Calculations on substitutional Hf on the Cd site (HfCd) in CdGeP2 chalcopyrite (site fraction 1/16) with AM05 (remark: doubtful: the moment doesn't fit the electron count, so bands are partly filled on this k-mesh) yield a net spin moment of the cell of 1.757 μB and a largest spin moment on one atom of 0.597 μB.
Calculations on substitutional Cr on the Ag site (CrAg) in AgNCO [Cmcm] (25% Cr-doped) with mTASK (remark: doubtful: the moment doesn't fit the electron count, so bands are partly filled on this k-mesh) yield a net spin moment of the cell of 4.637 μB and a largest spin moment on one atom of 4.081 μB.
Calculations on substitutional Cr on the Mn site (CrMn) in defect chalcopyrite Ga2MnSe4 (site fraction 1/5) with DFT-PBEsol yield a net spin moment of the cell of 24 μB and a largest spin moment on one atom of 4.192 μB.
With BEEF-vdW, we obtain for Si substituting for O (site 3 of 3) in MoO3-II [P21/m] (1 in 24) (remark: doubtful) a net spin moment of the cell of 0.444 μB and a largest spin moment on one atom of 0.102 μB.
With HSE06+D3(BJ), we obtain for the neutral S self-interstitial (S_i) in VMo2TaS8 (vanadium molybdenum tantalum sulfide) [P-6m2] (calculated in a cell of 36 atoms) (remark: doubtful: the cells may differ in a second way, such as a distortion that only some of them made, so their differences needn't come from the stated change) a net spin moment of the cell of 5.719 μB and a largest spin moment on one atom of 1.159 μB.
With DFT (r2SCAN), we obtain for substitutional Sr on the Cs site (SrCs) in Cs2RuCl6 (cesium ruthenium chloride) [Fm-3m] (site fraction 1/8) a net spin moment of the cell of 7 μB.
With DFT-PBEsol, we obtain for a neutral H vacancy (VH) in α-AlNaH4 (calculated in a cell of 60 atoms) a net spin moment of the cell of 1 μB and a largest spin moment on one atom of 0.056 μB.
With HSE06+SOC, we obtain for substitutional Ti on the In site (TiIn) in wurtzite InAs (site fraction 1/18) (remark: doubtful) a net spin moment of the cell of 1 μB and a largest spin moment on one atom of 0.029 μB.
Calculations on substitutional Cu on the Mn site (CuMn) in Sc2MnS4 (scandium manganese sulfide) [C2/m] (site fraction 1/4) with r2SCAN+rVV10 yield a net spin moment of the cell of 4.051 μB and a largest spin moment on one atom of 4.345 μB.
Calculations on a neutral Cl vacancy (VCl) in K3InCl6 (potassium indium chloride) [R-3] (calculated in a cell of 30 atoms) with TASK yield a net spin moment of the cell of 1 μB and a largest spin moment on one atom of 0.403 μB.
With rVV10, we obtain for Mg substituting for Ga (next to 1 In and 3 Se) in InGaSe2 [P-6m2] (1 in 12) (remark: doubtful: the moment doesn't fit the electron count, so bands are partly filled on this k-mesh) a net spin moment of the cell of 0.554 μB and a largest spin moment on one atom of 0.049 μB.
Calculations on P substituting for O (site 1 of 3) in theta-Al2O3 [C2/m] (1 in 36) with GAM yield a net spin moment of the cell of 1 μB and a largest spin moment on one atom of 0.310 μB.
With r2SCAN+rVV10, we obtain for Pt substituting for Ni in ilmenite NiTiO3 [R-3] (1 in 8) (remark: not the ground state) a net spin moment of the cell of 14 μB and a largest spin moment on one atom of 1.664 μB.
Calculations on a neutral Cr-on-Zn antisite (CrZn) in Zn2CrAl3O8 (zinc chromium aluminum oxide) [R-3m] (calculated in a cell of 28 atoms) with DFT-PBEsol yield a net spin moment of the cell of 10 μB and a largest spin moment on one atom of 3.059 μB.
Calculations on substitutional P on the O site (PO) in Bi2Sr2O2S3 [C2/m] (site fraction 1/6) with PBEsol+D3 yield a net spin moment of the cell of 1 μB and a largest spin moment on one atom of 0.613 μB.
With DFT (r2SCAN), we obtain for substitutional Au on the Mg site (AuMg) in MgCoF5 (magnesium cobalt fluoride) [C2/c] (site fraction 1/8) (remark: not the ground state) a net spin moment of the cell of 31 μB and a largest spin moment on one atom of 3.196 μB.
With DFT (LDA), we obtain for substitutional Li on the In site (LiIn) in monoclinic NbInO4 (site fraction 1/8) a net spin moment of the cell of 1.999 μB and a largest spin moment on one atom of 0.477 μB.
Calculations on a neutral As vacancy (VAs) (site 3 of 3) in In5AlAs6 (indium aluminum arsenide) [P31m] (calculated in a cell of 36 atoms) with r2SCAN+D3(BJ)-ATM (remark: doubtful) yield a net spin moment of the cell of 0.250 μB and a largest spin moment on one atom of 0.020 μB.
Calculations on a neutral O vacancy (VO) (next to 4 Nb) in Nb6Mn3O11 (niobium manganese oxide) [P-3m1] (calculated in a cell of 40 atoms) with DFT-PBEsol (remark: not the ground state; doubtful: the moment doesn't fit the electron count, so bands are partly filled on this k-mesh) yield a net spin moment of the cell of 29.19 μB and a largest spin moment on one atom of 4.131 μB.
With hybrid DFT (HSE06), we obtain for substitutional As on the Al site (AsAl) in NiAl2O4 (nickel aluminum oxide) [Fd-3m] (6.25% As-doped) a net spin moment of the cell of 16 μB and a largest spin moment on one atom of 1.730 μB.
Calculations on substitutional N on the O site (NO) (6-fold site) in Ca6PtO8 (calcium platinum oxide) [Fm-3m] (site fraction 1/32) with DD-r2SCANH yield a net spin moment of the cell of 1 μB and a largest spin moment on one atom of 0.557 μB.
With DFT-PBEsol, we obtain for Pt substituting for Pb in rock-salt PbSe [Fm-3m] (1 in 16) (remark: doubtful) a net spin moment of the cell of 0.408 μB and a largest spin moment on one atom of 0.101 μB.
With r2SCAN+D3(BJ)-ATM, we obtain for the neutral Tl self-interstitial (Tl_i) in TlBaO6I [P312] (calculated in a cell of 27 atoms) a net spin moment of the cell of 1 μB and a largest spin moment on one atom of 0.197 μB.
Calculations on a neutral Fe vacancy in CsFeCl4 [Pnma] (24-atom cell) with DFT (r2SCAN) yield a net spin moment of the cell of 16 μB and a largest spin moment on one atom of 3.884 μB.
With WC, we obtain for S substituting for Cl (1-fold site) in H4Pb2CuO4Cl2 [P4mm] (1 in 4) (remark: doubtful: the moment doesn't fit the electron count, so bands are partly filled on this k-mesh) a net spin moment of the cell of 1.877 μB and a largest spin moment on one atom of 0.666 μB.
With DFT-PBEsol, we obtain for substitutional Sb on the S site (SbS) in stannite ZnCu2SiS4 (site fraction 1/16) (remark: doubtful) a net spin moment of the cell of 0.326 μB and a largest spin moment on one atom of 0.048 μB.
Calculations on Nb3Fe3SO11 [P1] (closely spaced dopants) with DFT-PBEsol (remark: not the ground state) yield a net spin moment of the cell of 28 μB and a largest spin moment on one atom of 3.732 μB.
Calculations on substitutional Co on the Al site (CoAl) in 3C-AlN (6.25% Co-doped) with DFT (r2SCAN) yield a net spin moment of the cell of 4 μB and a largest spin moment on one atom of 2.719 μB.
Calculations on a neutral Cl vacancy in Cs2RuCl2Br4 [I4/mmm] (36-atom cell) with HSE12s yield a net spin moment of the cell of 9 μB and a largest spin moment on one atom of 2.319 μB.
Calculations on the neutral Al self-interstitial (Al_i) in V4AlSe8 (vanadium aluminum selenide) [F-43m] (calculated in a cell of 26 atoms) with HSE12s yield a net spin moment of the cell of 17 μB and a largest spin moment on one atom of 2.567 μB.
With r2SCAN+rVV10, we obtain for the neutral Te self-interstitial (Te_i) in AgMnInTe3 (silver manganese indium telluride) [P1] (calculated in a cell of 36 atoms) a net spin moment of the cell of 0.000 μB and a largest spin moment on one atom of 4.484 μB.
With DFT (r2SCAN), we obtain for substitutional Zn on the Li site (ZnLi) (site 2 of 2) in Li2CaHfF8 (lithium calcium hafnium fluoride) [I-4] (site fraction 1/4) a net spin moment of the cell of 1 μB and a largest spin moment on one atom of 0.277 μB.